AgF₆IrMg (P3̄1c, trigonal), 600 K
functional: DFT (r2SCAN)
median free path (heat carriers): 3.8 nm
median speed (heat carriers): 1.7 km/s
median lifetime (heat carriers): 2.3 ps

ordered In₀.₁₂₅Ga₀.₈₇₅As (F4̄3m, cubic), 600 K
functional: DFT (r2SCAN)
median free path (heat carriers): 110 nm
median speed (heat carriers): 2.4 km/s
median lifetime (heat carriers): 39 ps

SrCaZnSbAs (Cmc21), at 300 K
functional: r2SCAN+rVV10
median free path (heat carriers): 17 nm
median speed (heat carriers): 1.9 km/s
median lifetime (heat carriers): 9.2 ps

GaGeS (R3̄m, rhombohedral), 300 K
functional: r2SCAN+rVV10
median free path (heat carriers): 66 nm
median speed (heat carriers): 2.3 km/s
median lifetime (heat carriers): 29 ps

CaGa₂Mg₂N₄ (Cm, monoclinic), 600 K
functional: DFT (r2SCAN)
median free path (heat carriers): 19 nm
median speed (heat carriers): 3.7 km/s
median lifetime (heat carriers): 4.5 ps

Ca2MnGaS5 (Cmc21), at 600 K
functional: DFT (r2SCAN)
median free path (heat carriers): 4.5 nm
median speed (heat carriers): 2.1 km/s
median lifetime (heat carriers): 2.1 ps

Ba7Fe(BO3)6 (R-3), at 300 K
functional: r2SCAN+U
median free path (heat carriers): 15 nm
median speed (heat carriers): 2.0 km/s
median lifetime (heat carriers): 7.4 ps

BiLaSe₃ (P2₁/m, monoclinic), 300 K
functional: r2SCAN+rVV10
median free path (heat carriers): 17 nm
median speed (heat carriers): 1.6 km/s
median lifetime (heat carriers): 9.4 ps

GeInO₃ (P3̄1m, trigonal), 300 K
functional: DFT (r2SCAN)
median free path (heat carriers): 210 nm
median speed (heat carriers): 3.1 km/s
median lifetime (heat carriers): 64 ps

ordered ZnTe₀.₂₅Se₀.₅S₀.₂₅ (I4̄2m, tetragonal), 300 K
functional: DFT (r2SCAN)
median free path (heat carriers): 180 nm
median speed (heat carriers): 2.2 km/s
median lifetime (heat carriers): 69 ps

CuMg₅O₆ (C2/m, monoclinic), 300 K
functional: DFT (r2SCAN)
median free path (heat carriers): 52 nm
median speed (heat carriers): 5.2 km/s
median lifetime (heat carriers): 9.8 ps

Mg₂S₂SeZn (Cmc2₁, orthorhombic), 600 K
functional: DFT (r2SCAN)
median free path (heat carriers): 56 nm
median speed (heat carriers): 2.5 km/s
median lifetime (heat carriers): 22 ps

AlGaMnSe₄ (I4̄, tetragonal), 300 K
functional: r2SCAN+rVV10
median free path (heat carriers): 83 nm
median speed (heat carriers): 2.0 km/s
median lifetime (heat carriers): 35 ps

Ca2BiGaO6 (P21/c), at 300 K
functional: DFT (r2SCAN)
median free path (heat carriers): 27 nm
median speed (heat carriers): 3.2 km/s
median lifetime (heat carriers): 6.7 ps

BaCrO₇P₂ (P1̄, triclinic), 600 K
functional: r2SCAN+U
median free path (heat carriers): 3.7 nm
median speed (heat carriers): 2.3 km/s
median lifetime (heat carriers): 1.6 ps

PrSc3(BO3)4 (C2/c), at 600 K
functional: DFT (r2SCAN)
median free path (heat carriers): 2.4 nm
median speed (heat carriers): 2.3 km/s
median lifetime (heat carriers): 1.1 ps

AsPSr₂Zn (Cmc2₁, orthorhombic), 600 K
functional: r2SCAN+rVV10
median free path (heat carriers): 11 nm
median speed (heat carriers): 2.4 km/s
median lifetime (heat carriers): 3.6 ps

GaInIrO₆ (P3̄1c, trigonal), 300 K
functional: DFT (r2SCAN)
median free path (heat carriers): 62 nm
median speed (heat carriers): 2.8 km/s
median lifetime (heat carriers): 22 ps

MnSeO4 (Pnma), at 300 K
functional: r2SCAN+U
median free path (heat carriers): 8.6 nm
median speed (heat carriers): 2.4 km/s
median lifetime (heat carriers): 3.3 ps

Sr2Bi2O2S3 (C2/m), at 300 K
functional: DFT (r2SCAN)
median free path (heat carriers): 6.7 nm
median speed (heat carriers): 1.8 km/s
median lifetime (heat carriers): 4.6 ps

AuRhS₂ (C2/c, monoclinic), 300 K
functional: DFT (r2SCAN)
median free path (heat carriers): 43 nm
median speed (heat carriers): 2.3 km/s
median lifetime (heat carriers): 20 ps

Cu3VTe3Se (R3m), at 300 K
functional: DFT (r2SCAN)
median free path (heat carriers): 93 nm
median speed (heat carriers): 1.7 km/s
median lifetime (heat carriers): 48 ps

AsBa₂F₂SbZn₂ (P4mm, tetragonal), 300 K
functional: DFT (r2SCAN)
remark: These force constants put the top of the spectrum at 286 cm⁻¹, where frozen waves give 309, so the fit is doubtful
median free path (heat carriers): 20 nm
median speed (heat carriers): 1.9 km/s
median lifetime (heat carriers): 9.4 ps

AgZnCr4Se8 (F-43m), at 600 K
functional: DFT (r2SCAN)
median free path (heat carriers): 56 nm
median speed (heat carriers): 2.0 km/s
median lifetime (heat carriers): 18 ps